DFT results

gaseous PbBr by PBE0-D3(BJ) (remark: spin-orbit coupling is treated only roughly) → central-atom-to-ligand Pb-Br distance 2.600 angstrom, IAO net atomic charge on the central lead atom 0.35 e, central-atom Pb charge from Bader charge analysis 0.54 e